| formula | space group | case | method | magnetization M [μB per atom] |
|---|---|---|---|---|
| La2CrMoO8 | C2 | +3% uniaxial strain along [001], other dimensions held | AM05 | 0.17 |